DFT results

ZrNbMo4S12 [Cm]
functional: PET-MAD-S 1.6 (machine-learned potential)
remark: doubtful: it includes the strain energy of another functional's geometry
formation energy referenced to the Cm phases of NbMo2S6 and ZrMo2S6: -0.092 meV atom⁻¹